DFT results

## TaRh2 (space group C2/m, monoclinic)
r2SCAN meta-GGA results
plasma energy ħω_p: 3.99 eV
root-mean-square Fermi velocity: 3.79 ×10⁵ m/s
resistivity–mean free path product (ρλ): 12.9 ×10⁻¹⁶ Ω m²
lowest free-carrier plasma energy: 3.27 eV
Drude plasma energy (maximum over directions): 4.54 eV
figure of merit ρλ along the optimal transport axis: 10.2 ×10⁻¹⁶ Ω m²

## NdNiP (space group P63/mmc)
r2SCAN meta-GGA results
plasma energy ħω_p: 3.10 eV
root-mean-square Fermi velocity: 3.23 ×10⁵ m/s
resistivity–mean free path product (ρλ): 17.9 ×10⁻¹⁶ Ω m²
lowest free-carrier plasma energy: 2.10 eV
Drude plasma energy (maximum over directions): 3.50 eV
figure of merit ρλ along the optimal transport axis: 14.7 ×10⁻¹⁶ Ω m²

## La3Rh8Pd (space group R-3m)
r2SCAN meta-GGA results
plasma energy ħω_p: 3.65 eV
root-mean-square Fermi velocity: 3.30 ×10⁵ m/s
resistivity–mean free path product (ρλ): 13.1 ×10⁻¹⁶ Ω m²
lowest free-carrier plasma energy: 2.58 eV
Drude plasma energy (maximum over directions): 4.09 eV
figure of merit ρλ along the optimal transport axis: 10.7 ×10⁻¹⁶ Ω m²

## RhPtGa3 (space group Immm, orthorhombic)
r2SCAN meta-GGA results
plasma energy ħω_p: 5.25 eV
root-mean-square Fermi velocity: 7.35 ×10⁵ m/s
resistivity–mean free path product (ρλ): 13.8 ×10⁻¹⁶ Ω m²
lowest free-carrier plasma energy: 3.92 eV
Drude plasma energy (maximum over directions): 6.58 eV
figure of merit ρλ along the optimal transport axis: 9.53 ×10⁻¹⁶ Ω m²

## Ti2NiAs2 (space group P63/mmc, hexagonal)
r2SCAN meta-GGA results
plasma energy ħω_p: 1.87 eV
root-mean-square Fermi velocity: 2.95 ×10⁵ m/s
resistivity–mean free path product (ρλ): 45.6 ×10⁻¹⁶ Ω m²
lowest free-carrier plasma energy: 1.83 eV
Drude plasma energy (maximum over directions): 1.95 eV
figure of merit ρλ along the optimal transport axis: 44.7 ×10⁻¹⁶ Ω m²

## WPt5Cu2 (space group I4/mmm, tetragonal)
r2SCAN meta-GGA results
plasma energy ħω_p: 4.15 eV
root-mean-square Fermi velocity: 3.13 ×10⁵ m/s
resistivity–mean free path product (ρλ): 10.4 ×10⁻¹⁶ Ω m²
lowest free-carrier plasma energy: 4.02 eV
Drude plasma energy (maximum over directions): 4.22 eV
figure of merit ρλ along the optimal transport axis: 9.45 ×10⁻¹⁶ Ω m²

## Ti2Nb3Cu2 (space group C2/m, monoclinic)
r2SCAN meta-GGA results
plasma energy ħω_p: 3.69 eV
root-mean-square Fermi velocity: 3.02 ×10⁵ m/s
resistivity–mean free path product (ρλ): 12.0 ×10⁻¹⁶ Ω m²
lowest free-carrier plasma energy: 3.27 eV
Drude plasma energy (maximum over directions): 4.11 eV
figure of merit ρλ along the optimal transport axis: 9.88 ×10⁻¹⁶ Ω m²

## Y3ScRh (space group C2/m, monoclinic)
r2SCAN meta-GGA results
plasma energy ħω_p: 1.80 eV
root-mean-square Fermi velocity: 1.87 ×10⁵ m/s
resistivity–mean free path product (ρλ): 30.4 ×10⁻¹⁶ Ω m²
lowest free-carrier plasma energy: 1.67 eV
Drude plasma energy (maximum over directions): 1.94 eV
figure of merit ρλ along the optimal transport axis: 26.5 ×10⁻¹⁶ Ω m²

## CsPuSF2 (space group Cmcm, orthorhombic)
r2SCAN meta-GGA results
plasma energy ħω_p: 0.30 eV
root-mean-square Fermi velocity: 2.60 ×10⁵ m/s
lowest free-carrier plasma energy: 0.01 eV
Drude plasma energy (maximum over directions): 0.38 eV
figure of merit ρλ along the optimal transport axis: 924 ×10⁻¹⁶ Ω m²
degree of transport spin polarisation: 100 %

## MnAuGa (space group P-6m2, hexagonal)
r2SCAN meta-GGA results
plasma energy ħω_p: 4.55 eV
root-mean-square Fermi velocity: 6.07 ×10⁵ m/s
resistivity–mean free path product (ρλ): 16.0 ×10⁻¹⁶ Ω m²
lowest free-carrier plasma energy: 3.96 eV
Drude plasma energy (maximum over directions): 4.82 eV
figure of merit ρλ along the optimal transport axis: 15.4 ×10⁻¹⁶ Ω m²

## La8Al2Ge (space group C2/m, monoclinic)
r2SCAN meta-GGA results
plasma energy ħω_p: 2.15 eV
root-mean-square Fermi velocity: 2.61 ×10⁵ m/s
resistivity–mean free path product (ρλ): 29.8 ×10⁻¹⁶ Ω m²
lowest free-carrier plasma energy: 1.75 eV
Drude plasma energy (maximum over directions): 2.63 eV
figure of merit ρλ along the optimal transport axis: 21.6 ×10⁻¹⁶ Ω m²

## Zr2InGa2 (space group P4/mbm, tetragonal)
r2SCAN meta-GGA results
plasma energy ħω_p: 2.71 eV
root-mean-square Fermi velocity: 4.14 ×10⁵ m/s
resistivity–mean free path product (ρλ): 28.2 ×10⁻¹⁶ Ω m²
lowest free-carrier plasma energy: 2.23 eV
Drude plasma energy (maximum over directions): 3.47 eV
figure of merit ρλ along the optimal transport axis: 16.4 ×10⁻¹⁶ Ω m²

## MgNi2RhC (space group P4/mmm, tetragonal)
r2SCAN meta-GGA results
plasma energy ħω_p: 3.55 eV
root-mean-square Fermi velocity: 3.11 ×10⁵ m/s
resistivity–mean free path product (ρλ): 13.6 ×10⁻¹⁶ Ω m²
lowest free-carrier plasma energy: 3.38 eV
Drude plasma energy (maximum over directions): 3.86 eV
figure of merit ρλ along the optimal transport axis: 10.9 ×10⁻¹⁶ Ω m²

## AgPdMoO5 (space group C2/c, monoclinic)
r2SCAN meta-GGA results
plasma energy ħω_p: 1.54 eV
root-mean-square Fermi velocity: 2.27 ×10⁵ m/s
resistivity–mean free path product (ρλ): 51.9 ×10⁻¹⁶ Ω m²
lowest free-carrier plasma energy: 0.30 eV
Drude plasma energy (maximum over directions): 2.60 eV
figure of merit ρλ along the optimal transport axis: 18.7 ×10⁻¹⁶ Ω m²

## La4Te7 (space group P-42m, tetragonal)
r²SCAN+rVV10 results
plasma energy ħω_p: 3.52 eV
root-mean-square Fermi velocity: 10.6 ×10⁵ m/s
resistivity–mean free path product (ρλ): 44.7 ×10⁻¹⁶ Ω m²
lowest free-carrier plasma energy: 0.69 eV
Drude plasma energy (maximum over directions): 4.28 eV
figure of merit ρλ along the optimal transport axis: 30.6 ×10⁻¹⁶ Ω m²

## Mg5Ag6Ge (space group Immm, orthorhombic)
r2SCAN meta-GGA results
plasma energy ħω_p: 5.94 eV
root-mean-square Fermi velocity: 9.91 ×10⁵ m/s
resistivity–mean free path product (ρλ): 14.5 ×10⁻¹⁶ Ω m²
lowest free-carrier plasma energy: 5.45 eV
Drude plasma energy (maximum over directions): 6.64 eV
figure of merit ρλ along the optimal transport axis: 12.1 ×10⁻¹⁶ Ω m²

## ErCu2Si2 (space group I4/mmm)
r2SCAN meta-GGA results
plasma energy ħω_p: 4.90 eV
root-mean-square Fermi velocity: 7.82 ×10⁵ m/s
resistivity–mean free path product (ρλ): 17.0 ×10⁻¹⁶ Ω m²
lowest free-carrier plasma energy: 4.63 eV
Drude plasma energy (maximum over directions): 5.02 eV
figure of merit ρλ along the optimal transport axis: 16.0 ×10⁻¹⁶ Ω m²

## Hf2TiCu (space group P4/mmm, tetragonal)
r2SCAN meta-GGA results
plasma energy ħω_p: 3.32 eV
root-mean-square Fermi velocity: 3.21 ×10⁵ m/s
resistivity–mean free path product (ρλ): 15.7 ×10⁻¹⁶ Ω m²
lowest free-carrier plasma energy: 2.72 eV
Drude plasma energy (maximum over directions): 3.58 eV
figure of merit ρλ along the optimal transport axis: 13.5 ×10⁻¹⁶ Ω m²

## Ca2Rh5Ga2Sb (space group P4/mbm, tetragonal)
r2SCAN meta-GGA results
plasma energy ħω_p: 3.46 eV
root-mean-square Fermi velocity: 4.60 ×10⁵ m/s
resistivity–mean free path product (ρλ): 20.2 ×10⁻¹⁶ Ω m²
lowest free-carrier plasma energy: 2.38 eV
Drude plasma energy (maximum over directions): 4.95 eV
figure of merit ρλ along the optimal transport axis: 10.1 ×10⁻¹⁶ Ω m²

## TiCrCu4Al2 (space group P4/mmm, tetragonal)
r2SCAN meta-GGA results
plasma energy ħω_p: 3.29 eV
root-mean-square Fermi velocity: 4.04 ×10⁵ m/s
resistivity–mean free path product (ρλ): 19.3 ×10⁻¹⁶ Ω m²
lowest free-carrier plasma energy: 2.97 eV
Drude plasma energy (maximum over directions): 3.86 eV
figure of merit ρλ along the optimal transport axis: 14.4 ×10⁻¹⁶ Ω m²

## Sr2Ni3CuAs4 (space group P-4m2, tetragonal)
r2SCAN meta-GGA results
plasma energy ħω_p: 3.85 eV
root-mean-square Fermi velocity: 4.69 ×10⁵ m/s
resistivity–mean free path product (ρλ): 16.8 ×10⁻¹⁶ Ω m²
lowest free-carrier plasma energy: 2.99 eV
Drude plasma energy (maximum over directions): 4.22 eV
figure of merit ρλ along the optimal transport axis: 14.0 ×10⁻¹⁶ Ω m²

## CdBiSb (space group C2/m, monoclinic)
r²SCAN+rVV10 results
plasma energy ħω_p: 6.68 eV
root-mean-square Fermi velocity: 10.8 ×10⁵ m/s
resistivity–mean free path product (ρλ): 12.9 ×10⁻¹⁶ Ω m²
lowest free-carrier plasma energy: 6.28 eV
Drude plasma energy (maximum over directions): 6.97 eV
figure of merit ρλ along the optimal transport axis: 11.5 ×10⁻¹⁶ Ω m²

## Y3Rh4Si4 (space group Immm, orthorhombic)
r2SCAN meta-GGA results
plasma energy ħω_p: 3.27 eV
root-mean-square Fermi velocity: 3.97 ×10⁵ m/s
resistivity–mean free path product (ρλ): 19.2 ×10⁻¹⁶ Ω m²
lowest free-carrier plasma energy: 2.30 eV
Drude plasma energy (maximum over directions): 3.77 eV
figure of merit ρλ along the optimal transport axis: 13.8 ×10⁻¹⁶ Ω m²

## MnPd2Pt5 (space group I4/mmm, tetragonal)
r2SCAN meta-GGA results
plasma energy ħω_p: 5.37 eV
root-mean-square Fermi velocity: 4.22 ×10⁵ m/s
resistivity–mean free path product (ρλ): 8.68 ×10⁻¹⁶ Ω m²
lowest free-carrier plasma energy: 4.37 eV
Drude plasma energy (maximum over directions): 5.81 eV
figure of merit ρλ along the optimal transport axis: 7.58 ×10⁻¹⁶ Ω m²